Calculated properties

Ge₄Ni₇ in Cmcm, No. 63 | r²SCAN | calculated energy gap 0.00 eV
Cd₇Cs₈F₄₈In₈Ru in Cm, No. 8 | PBE0 (remark: the magnetic order is undecided) | maximum atomic magnetic moment μ_max 2.77 μB | magnetisation μ0M 0.03 T